Computed values

SiCl3OCH3 adsorbate on TaSi2(10-12), Si-terminated by rev-vdW-DF2 (remark: this method missed its lab check on binding energies) => G_ads (harmonic), 10 Pa, 200 °C 0.78 eV, G_ads (harmonic), 10 Pa, 300 °C 1.03 eV, G_ads (harmonic), 10 Pa, 400 °C 1.29 eV
isolated neutral Ti–Br diatomic system, lowest electronic state found, spin-unrestricted by scalar-relativistic Hartree-Fock (remark: unlike r2SCAN's) => net number of unpaired electrons at 0.9 Å 5
clean Si(111)-2×2 with adatoms, band of the Si-Si stretch of SiH2 bonded to Cl and Si (mixed with the motion of the slab's own bonds; one mode per cell) at the reacting site after the step SiH2Cl2(g) → SiH2Cl* + Cl* (at an adatom and the nearest rest atom (bare Si and bare Si)), 1.5 nm² cell by r²SCAN+rVV10 (remark: not checked against measurements; this method's intensities are noisy on Si and Ge, and weak ones by twofold or more; the product may have lower forms) => IR intensity per cell from the dynamic dipole normal to the surface 0.2 km/mol
amorphous In-Ga-Zn oxide (In:Ga:Zn = 1:2:1), Zn atom (bonded to 4 O; 3.77 Å from the defect) at interstitial H (charge -1; as H on metal; nearest metals Zn at 1.8 Å, In at 1.9 Å, Zn at 2.8 Å, Ga at 3.0 Å and Zn at 3.2 Å) by LAK on r²SCAN geometries (remark: such values missed their lab check; a learned potential made the glass; usually not the lowest form at this charge; includes a lasting rearrangement of the glass) => ⁶⁷Zn NMR quadrupolar coupling parameter C_Q -13.4 MHz